Simulation summary

wurtzite AlN with Mg on an Al site paired with a vacant N site at the 180° domain wall on (112̄0), inversion domain boundary of armchair type, boundary area per complex 107 Å², charge state +2, constituents at (0.333, 0.667, 0) and (-0.333, 0.333, 0) in the nonpolar reference structure, boundary forced to stay flat as it advances | r²SCAN+rVV10 (remark: not checked against measurements) | barrier for the same area of wall without the defect: 2.042 eV